HSE06 run on NaCuTiS3 [Pnma] finished: theoretical band gap = 0.96 eV
HSE06 run on RbNaOsO4 [I-4] finished: theoretical band gap = 2.59 eV